Calculated properties

CoGa₂Se₃ in P3̄m1, #164 was studied in r2SCAN+rVV10, where its crystallographic density Dx equals 5.58 g/cc, its ΔE vs. competing phases equals 65 meV/atom, its energy of cohesion equals 3.71 eV atom⁻¹ and its DOS at the Fermi level equals 0.15 per eV per atom.